Calculated properties

| Formula | Case | Theory | Remark | d(N-H), q = 0 [Å] | Harmonic N–H stretching wavenumber in charge state 0 [cm-1] | N-H stretching-mode wavenumber including anharmonicity, charge state 0 [cm-1] | Harmonic ω(N-D) at charge state 0 [cm-1] | ν_anh(N-D), charge 0 [cm-1] |
|---|---|---|---|---|---|---|---|---|
| regular Si-Si bond with added NH near the interface of SiO2 on relaxed Si0.25Ge0.75(001) | 0.7 Å into the Si0.25Ge0.75 from interface 2 | DFT-r2SCAN | one site in one model; this method missed its lab check | 1.021 | 3419 | 3265 | 2499 | 2416 |